Computed values

## tetragonal Fe2ErSi2 [I4/mmm], (001) in-plane biaxial strain of +2%
SevenNet-l3i5 (machine-learned potential) results
elastic strain energy: 9.018 meV atom⁻¹
average in-plane stress (tensile positive): 4.989 GPa

## In3Ga2P3Sb2 [R3m], +1% uniaxial strain along [1-100]
DFT-HSE06 results
elastic strain energy: 0.343 meV atom⁻¹
σ_uniaxial (tensile > 0): 0.710 GPa

## tetragonal SnZrO4 [I-4m2], (001) in-plane biaxial strain of +1.6%
PET-OMat-S (machine-learned potential) results
elastic strain energy: 5.077 meV atom⁻¹
average in-plane stress (tensile positive): 3.484 GPa

## hexagonal PbAt2 [P63mc], under uniaxial strain of +2.4% in the [11-20] direction
r²SCAN+rVV10 results
elastic strain energy: 1.484 meV atom⁻¹
σ_uniaxial (tensile > 0): 0.442 GPa

## trigonal Ga2In2NSb3 [P3m1], +3.6% shear, axes [11-20] and [0001]
PET-MAD-S 1.6 (machine-learned potential) results
elastic strain energy: 2.402 meV atom⁻¹
shear component of the stress tensor: 0.806 GPa

## monoclinic PbN3Cl [P21/m], under uniaxial strain of +2.4% in the [001] direction, other dimensions fixed
DFT-PBEsol results
elastic strain energy: 1.632 meV atom⁻¹
σ_uniaxial (tensile > 0): 1.236 GPa

## BaSb2Al2O7 [R32], +2.4% uniaxial strain along [11-20]
DFT-PBEsol results
elastic strain energy: 2.568 meV atom⁻¹
σ_uniaxial (tensile > 0): 2.087 GPa

## Na2LaBiS4 [P2/m], +1.5% uniaxial strain along [100], other dimensions held
DFT-r2SCAN results
elastic strain energy: 1.017 meV atom⁻¹
σ_uniaxial (tensile > 0): 0.859 GPa

## orthorhombic calcium stannate [Cmcm], under uniaxial strain of +2% in the [100] direction, other dimensions fixed
DFT-PBEsol results
elastic strain energy: 4.980 meV atom⁻¹
σ_uniaxial (tensile > 0): 6.442 GPa

## tetragonal AlCd2AgTe4 [I-42m], (001) in-plane biaxial strain of +3%
PET-OMAD-S (machine-learned potential) results
elastic strain energy: 6.974 meV atom⁻¹
average in-plane stress (tensile positive): 1.088 GPa

## W2Mo2S7Se [P3m1], +1.5% biaxial strain in the (0001) plane
r²SCAN+D3(BJ) results
elastic strain energy: 7.291 meV atom⁻¹
average in-plane stress (tensile positive): 4.171 GPa

## Ga5N3As2 [R3m], +2% biaxial strain in the (10-10) plane, other dimensions held
PBEsol0 results
elastic strain energy: 11.21 meV atom⁻¹
average in-plane stress (tensile positive): 5.838 GPa